Simulation summary

## C (space group Fd-3m), substitutional Mn, net magnetization 1 μB (q = 0), 0 μB (q = -1)
HISS results
remark: such values missed their lab check
FWHM at 0 K of the luminescence from electron capture by a centre of charge 0: 0.13 eV
emission linewidth at 0 K for hole capture by the -1 charge state: 0.12 eV

## non-polar orthorhombic (Pbcn) HfO2 with Si on 6.25% of the cation sites and Sn on 6.25% of the cation sites, stress-free, one quasi-random Hf28Si2Sn2O64 cell
r2SCAN+rVV10 results
crystal volume per cation-sublattice site: 35.20 Å^3

## amorphous In-Ga mixed oxide with a molar In-to-Ga ratio of 2:1, O atom (bonded to 3 In at 2.08 to 2.24 Å), defect-free, melt-quenched sample 4
HSE06 on r2SCAN geometries results
remark: such values missed their lab check; a learned potential made the glass
¹⁷O quadrupole coupling C_Q (eQV_zz/h): 6.13 MHz

## tantalum at the coincidence-lattice interface of rhodium (111) with the titanium-terminated (111) face of TiN, 1 solute per 1.00 nm², 16:13 surface unit cell match, twist angle 13.9°, TiN strain -0.4% and -0.4%
DFT (r2SCAN) results
remark: not checked against measurements; an idealized interface, with no sites tried inside the TiN; the conductor would break within itself first
free-surface segregation energy of a substitutional solute in bulk rhodium, segregated to the TiN fracture surface (negative if bound): 4.34 eV

## amorphous InGaZnO4 generated with a cooling rate of 270 K/ps, O atom (bonded to 2 Ga and 1 Zn; 3.01 Å from the defect) at an O vacancy with one H 4.0 Å away (charge -1; as H on metal; the missing O was bonded to 2 In and 1 Ga; the metals nearest to the vacant site are Zn at 1.7 Å, In at 2.0 Å, In at 2.5 Å, Zn at 3.0 Å and Ga at 3.5 Å)
LAK on r2SCAN geometries results
remark: such values missed their lab check; a learned potential made the glass; it may ionize in a larger cell; metals trap two of the electrons, and in HSE06 such forms are almost never as stable as charge +1; the sign means little, as η is near 1
¹⁷O quadrupole coupling C_Q (eQV_zz/h): 2.94 MHz

## As_Ga point defect near the Al2O3/As-terminated In0.5Ga0.5As(001) heterointerface, 5.4 Å toward the In0.5Ga0.5As interior from interface 2, at the lower, As-terminated (001) face of In0.5Ga0.5As against Al2O3, 4 As neighbour shell
DFT (r2SCAN) results
remark: one site in one model; one charge is only metastable; the same calculation in HSE06 missed its lab check
ε(+2/+1) − E_VBM, In0.5Ga0.5As: -0.19 eV
ε(0/-1) − E_VBM, In0.5Ga0.5As: 0.90 eV

## the second transition state in the aqueous cleavage of the Ga-As bond of GaCl2(H2O)-AsH2 (a cluster model of GaAs) by HBr, 3 further explicit waters, etchant at 1 mol/L, its parts already together, a path on which the metal first binds the new group; at this point: H transfer
B3LYP-D4/C-PCM results
Ga(central)–As(leaving) bond length: 2.439 Å
abs(ν_imag): 808 1/cm

## rutile titanium dioxide, nickel incorporated on the titanium sublattice (NiTi), spin state with total moment 2 μB for defect charge +2 and 1 μB for defect charge +1
DD-r2SCAN results
remark: the same atoms are lower as another defect; the spin is unsure; one charge is never the lowest (negative U); depends on the cell's size; such values missed their lab check
classical (Franck-Condon) emission energy for radiative electron capture at charge +2: 1.95 eV